HSE06 run on Rh2Co3Ni in P3m1, (11-20) surface, 3.9 Å film (remark: doubtful: it includes the strain energy of another functional's geometry) finished: surface energy = 1.90 J m⁻²
PBEsol run on Zr3Ni4Si2 in P-62m, (10-10) face, film thickness 5.4 Å finished: surface energy = 2.48 J m⁻²